At the r2SCAN+rVV10 level, Br4 Li1 Tl3 (Pmn21, No. 31) shows a nearest neighbours (Li–Br) of 2.51 Å and a nearest neighbours (Tl–Br) of 3.00 Å.

At the r²SCAN level, Mg1 Pt5 Sc6 (Immm, No. 71) shows a nearest neighbours (Sc–Pt) of 2.75 Å and a nearest neighbours (Sc–Mg) of 2.93 Å.

According to r²SCAN, C2 Sc4 Se1 (Cmcm, No. 63) has a nearest neighbours (Sc–C) of 2.27 Å and a nearest neighbours (Sc–Se) of 2.69 Å.

At the r²SCAN level, La12Fe6Sb (Im-3) shows a nearest neighbours (Fe–Fe) of 2.20 Å, a nearest neighbours (La–Fe) of 2.89 Å and a nearest neighbours (La–Sb) of 3.71 Å.

According to r2SCAN+U, Fe1 O8 Pa1 Si2 (I-4m2, No. 119) has a nearest neighbours (Si–O) of 1.62 Å, a nearest neighbours (Fe–O) of 2.13 Å and a nearest neighbours (Pa–O) of 2.17 Å.

At the r2SCAN+rVV10 level, Na3 Se6 Ta1 Tl2 (C2/m, No. 12) shows a nearest neighbours (Ta–Se) of 2.59 Å, a nearest neighbours (Na–Se) of 2.90 Å and a nearest neighbours (Tl–Se) of 2.93 Å.

At the r2SCAN+rVV10 level, Mg1 Sn1 Te2 (R-3m, No. 166) shows a nearest neighbours (Mg–Te) of 3.00 Å and a nearest neighbours (Sn–Te) of 3.17 Å.

At the r²SCAN level, Ca2 Ga1 O5 Rh1 (Cmc21, No. 36) shows a nearest neighbours (Ga–O) of 1.82 Å, a nearest neighbours (Rh–O) of 2.03 Å and a nearest neighbours (Ca–O) of 2.26 Å.

At the r2SCAN+rVV10 level, C9H9BrCuN5 (P-1, No. 2) shows a nearest neighbours (C–H) of 1.08 Å, a nearest neighbours (N–N) of 1.31 Å, a nearest neighbours (C–N) of 1.33 Å, a nearest neighbours (C–C) of 1.38 Å, a nearest neighbours (Cu–N) of 1.96 Å and a nearest neighbours (Cu–Br) of 2.38 Å.

According to r²SCAN, Li2 Sb1 Se4 Tb1 (P2/m, No. 10) has a nearest neighbours (Li–Se) of 2.83 Å, a nearest neighbours (Sb–Se) of 2.86 Å and a nearest neighbours (Tb–Se) of 2.87 Å.

According to r²SCAN, VO2F (Cc) has a nearest neighbours (V–O) of 1.60 Å and a nearest neighbours (V–F) of 1.85 Å.

At the r2SCAN+rVV10 level, Bi5 Sb1 Sc6 (C2/m, No. 12) shows a nearest neighbours (Sc–Sb) of 2.94 Å and a nearest neighbours (Sc–Bi) of 2.98 Å.

At the r²SCAN level, H2 I1 La2 P1 (P-3m1, No. 164) shows a nearest neighbours (La–H) of 2.42 Å, a nearest neighbours (La–P) of 2.99 Å and a nearest neighbours (H–I) of 3.30 Å.

At the r²SCAN level, Sc3 Zr1 (Pmmn, No. 59) shows a nearest neighbours (Sc–Zr) of 3.19 Å and a nearest neighbours (Sc–Sc) of 3.21 Å.

According to r2SCAN+rVV10, Cs3AuCl2 (Immm) has a nearest neighbours (Cs–Cl) of 3.44 Å and a nearest neighbours (Cs–Au) of 3.49 Å.

According to r²SCAN, V12Ga3Al (Pmmm) has a nearest neighbours (V–V) of 2.36 Å, a nearest neighbours (V–Al) of 2.67 Å and a nearest neighbours (V–Ga) of 2.67 Å.

According to r²SCAN, Ir1 V1 Zr1 (Amm2, No. 38) has a nearest neighbours (V–Ir) of 2.54 Å, a nearest neighbours (V–V) of 2.59 Å, a nearest neighbours (Zr–Ir) of 2.92 Å and a nearest neighbours (Zr–V) of 2.98 Å.

According to r²SCAN, Ce3 Cu1 S7 Sn1 (P63, No. 173) has a nearest neighbours (Cu–S) of 2.23 Å, a nearest neighbours (Sn–S) of 2.37 Å and a nearest neighbours (Ce–S) of 2.82 Å.

According to r²SCAN, Fe2 Y6 Zn1 (Immm, No. 71) has a nearest neighbours (Fe–Fe) of 2.19 Å, a nearest neighbours (Y–Fe) of 2.85 Å and a nearest neighbours (Y–Zn) of 3.04 Å.

According to r2SCAN+rVV10, C10H4Cl2N4S4 (P21/c) has a nearest neighbours (C–H) of 1.08 Å, a nearest neighbours (C–N) of 1.28 Å, a nearest neighbours (N–S) of 1.64 Å, a nearest neighbours (C–Cl) of 1.71 Å and a nearest neighbours (C–S) of 1.79 Å.

At the r²SCAN level, Bi5 K3 O24 P6 (C2/c, No. 15) shows a nearest neighbours (P–O) of 1.51 Å, a nearest neighbours (Bi–O) of 2.18 Å and a nearest neighbours (K–O) of 2.63 Å.

According to r2SCAN+U, O2 V1 (P-1, No. 2) has a nearest neighbours (V–O) of 1.66 Å.

At the r2SCAN+rVV10 level, NdPaSe4 (C2/m) shows a nearest neighbours (Pa–Se) of 2.73 Å and a nearest neighbours (Nd–Se) of 2.93 Å.

At the r²SCAN level, B7 Tb3 W1 (Cmcm, No. 63) shows a nearest neighbours (B–B) of 1.80 Å, a nearest neighbours (W–B) of 2.33 Å and a nearest neighbours (Tb–B) of 2.65 Å.